Within HSE06, Ti3W5 (space group Pmm2) is found to have a theoretical band gap of 0.0 eV.